Simulation summary

We ran PET-MAD-S 1.6+D3(BJ) (machine-learned potential) on Fr₂AgAsCl₆ (space group Fm3̄m) (ε_biax = +2.4% in the (001) plane, all other strains zero) and found that its strain energy per atom is 7.567 meV per atom and its mean in-plane stress (negative in compression) is 1.685 GPa.
When ZrPbTe (space group P4/nmm) is calculated with PET-OMAD-S (machine-learned potential) (remark: without LO-TO splitting), the maximum zone-center phonon frequency (no LO-TO splitting) is 199 cm⁻¹.
When CrAl3 (space group I4/mmm) is calculated with PET-OMat-S (machine-learned potential) (remark: not the ground state; without LO-TO splitting), the maximum zone-center phonon frequency (no LO-TO splitting) is 375 cm⁻¹.
We ran PBEsol on BAlAs2 (space group Pmm2) (+3% biaxial strain in the (001) plane) (remark: without LO-TO splitting) and found that its maximum zone-center phonon frequency (no LO-TO splitting) is 604 cm⁻¹.
We ran HSE06 on AuInTe2 (space group P1) (+0.8% biaxial strain in the (001) plane) and found that its calculated electronic band gap is 1.58 eV.
When TaPt (space group Pmma) is calculated with r2SCAN (remark: without LO-TO splitting), the maximum zone-center phonon frequency (no LO-TO splitting) is 176 cm⁻¹.
We ran PET-OMAD-S+D3(BJ) (machine-learned potential) on SnInPSe (space group P3m1) (remark: without LO-TO splitting) and found that its maximum zone-center phonon frequency (no LO-TO splitting) is 308 cm⁻¹.
We ran HSE12s on In₂Ga₃As₅ (space group Imm2) and found that its calculated minimum direct band gap is 0.848 eV. In the lab, Ga0.6In0.4As (alloy, F-43m) shows a band gap of 0.9 eV (polycrystal, direct, n-type, extrapolated to 0 K, optical absorption).